{"compound": "conversion of the ring species cyclo[C(CHCH3)CHCHCHCH]* to cyclo[C(CHCH2)CHCHCHCH]* with release of H* onto Ni(111)", "method": "r2SCAN+rVV10//rev-vdW-DF2", "remark": "the same calculation in rev-vdW-DF2 missed its lab check", "intrinsic activation energy of the surface step, from the adsorbed reactant [eV]": 0.45, "E_a,app (from the gas-phase reactant) [eV]": -2.55}
{"compound": "wurtzite-structure Al0.67Sc0.33N with 12.5% of its cation sites occupied by La", "system": "stress-free, one quasi-random Al26Sc16La6N48 cell", "method": "r2SCAN+rVV10", "open-circuit longitudinal sound velocity along the c axis [km s⁻¹]": 7.75}
{"compound": "bare monoclinic ZrO2(-111)", "system": "F atom (bonded to C; one of 5 alike) of intact adsorbed hexafluoroacetylacetone (enol), coverage 0.75 per nm²", "method": "HSE06 ΔSCF on r2SCAN+rVV10 geometries", "remark": "its lab check passed, but had no case like this; at best metastable, as a reacted form is lower", "F 1s XPS peak position on a binding-energy scale zeroed at the adsorbate-free surface's vacuum level and calibrated with one measured line [eV]": 693.15}
{"compound": "three-step thermal ALD of TiAl on aluminum-terminated γ-phase TiAl(110) with Ti(C6H6)2, AlI3 and H2 dosed in that order", "system": "doses: 10 Pa for 2 s then 100 Pa for 10 s then 100 Pa for 10 s, with 5 s purges", "method": "a mean-field microkinetic model on r2SCAN+rVV10//rev-vdW-DF2 (worse than guessing on published processes)", "remark": "this model missed its lab check; the model has no sink for the precursor's carbon, so any that stays limits growth; saturation is unsure, as dense layers rebuild the surface; the slab's lower magnetic state isn't used; etching, with solid TiC favoured; that may be false, as this functional puts deposition too far uphill", "net Al loading per cycle at T = 400 °C [atoms/nm²]": -0.51, "net Ti loading per cycle at T = 400 °C [atoms/nm²]": -0.51}
{"compound": "*AlBr3 → *AlBr2 + *Br over Mo(111)", "method": "RPBE//rev-vdW-DF2", "remark": "this method puts whole depositions too far uphill", "reaction energy E_rxn, non-interacting separate adsorbates [eV]": -0.36}
{"compound": "Mo_W+V_S defect complex in free-standing 2H-WS2 single layer", "method": "HSE", "remark": "not checked against measurements", "formation energy when neutral (from bcc Mo, bcc W and α-S) [eV]": 2.86}
{"compound": "solid Ga(BH4)(Me)2", "system": "molecular crystal, space group P212121, 4 formula units per primitive cell", "method": "rev-vdW-DF2", "dens. [g/cm^3]": 1.466, "shortest lattice parameter [Å]": 6.199, "middle lattice constant [Å]": 7.371, "longest lattice parameter [Å]": 11.370, "wavenumber of the softest optical mode at Γ [cm⁻¹]": 20}
{"compound": "bare NiSi(010), in the setting Pnma, whose b is the shortest axis", "system": "Cl atom (in Cl2HSi; bonded to Si, and to Ni of the surface) of reacted SiHCl3 (split into Cl2HSi (on Ni and Si) and Cl (on Si)), coverage 0.89 per nm²", "method": "RPBE ΔSCF on r2SCAN+rVV10 geometries", "remark": "its lab check passed, but had no case like this; the thin slab distorts; the surface is metastable, as it has a lower form; other products may be lower", "Cl 2p3/2 BE (vs. E_F, one-point calibration to experiment) [eV]": 199.57}
{"compound": "TaBr* + H* → Ta* + HBr* step on the Al-terminated (110) facet of Al3Ta", "method": "harmonic transition-state theory on r2SCAN+rVV10//rev-vdW-DF2", "remark": "the same calculation in rev-vdW-DF2 missed its lab check on barriers", "log10 k_b (s⁻¹ per site, unit coverages) at 300 °C": 12.4}
{"compound": "cubic ZnTe", "space_group": "F-43m", "system": "glide on (111) with slip vector 1/2[1-10], in the shuffle set, under 3% compressive strain along the plane's normal, counting the work against that constant stress", "method": "LDA on r2SCAN geometries", "remark": "not checked against measurements", "unstable stacking energy, atoms relaxed only perpendicular to the fault plane [mJ/m²]": 766}
{"compound": "o-HfO2", "space_group": "Pca21", "system": "nitrogen at an interstitial site", "method": "HSE", "remark": "a lower state may be missing; a charge may not be stable; the host's gap may be too narrow; this method missed its lab check", "(2+/3+) level relative to the valence band maximum [eV]": 1.43, "(2+/3+) level's depth below the conduction band minimum [eV]": 4.64, "(1+/2+) level relative to the valence band maximum [eV]": 1.45, "(1+/2+) level's depth below the conduction band minimum [eV]": 4.62}
{"compound": "adsorbate-free Co (0001) facet", "system": "O atom (bonded to 3 Co of the surface) of reacted N2O (split into N2 (on Co) and O (on Co)), coverage 1.19 per nm²", "method": "r2SCAN ΔSCF on r2SCAN+rVV10 geometries", "remark": "other products may be lower", "O 1s BE (vs. E_F, one-point calibration to experiment) [eV]": 529.19}
{"compound": "the aqueous cleavage of the Si-Ge bond of SiH(GeH3)F-GeH3 (a cluster model of SiGe) by OH⁻", "system": "3 further explicit waters, etchant at 1 mol/L, associative path", "method": "ωB97M-V/SMD//B3LYP-D4", "remark": "this method missed its lab check", "product complex (PC) electronic energy relative to infinitely separated reactants [kJ/mol]": -161.8}
{"compound": "the aqueous conversion of [YCl2(OH)(H2O)4] (pentagonal bipyramidal, singlet) to [YCl2(OH)(H2O)5] (dodecahedral, singlet)", "system": "balanced by liquid water", "method": "r2SCAN-D4/SMD//B3LYP-D4 with no outer waters", "remark": "not checked against measurements", "standard-state Gibbs free energy change (25 °C) [kJ/mol]": 2.4}
{"compound": "the gas-phase ion-pair formation e⁻ + Cu(acac)2 → Cu(acac)⁺ + acac⁻ + e⁻", "system": "acac: acetylacetonato", "method": "r2SCAN-D4//ωB97X-D3(BJ)", "remark": "not checked against measurements", "thermochemical reaction threshold ΔE(0 K) [eV]": 8.01}
{"compound": "*SiH2 → *SiH + *H over Ir(211)", "method": "harmonic transition-state theory on r2SCAN+rVV10//rev-vdW-DF2", "remark": "the same calculation in rev-vdW-DF2 missed its lab check on barriers; the saddle is mainly another motion than the bond's breaking", "log10 k_fwd (s⁻¹) at 200 °C": 12.3, "log10 k_fwd (s⁻¹) at 300 °C": 12.4, "log10 k_fwd (s⁻¹) at 400 °C": 12.4, "log10 k_b (s⁻¹ per site, unit coverages) at 300 °C": -5.2}